Ti2TaMo2 in R-3m was studied in r²SCAN+SOC, where its ΔH$_f$ equals -0.14 eV per atom. A neutral vacant Sb site (site 3 of 3) in Ca$_2$RhNi$_3$Sb$_4$ in P$\bar{4}$m2 (calculated in a cell of 30 atoms) was studied in DFT (r2SCAN), where its mean radial shift ⟨Δr⟩ of the defect's first neighbours (negative if inward) equals -0.345 angstrom and its displacement d$_{max}$ of the most displaced host atom equals 0.929 angstrom.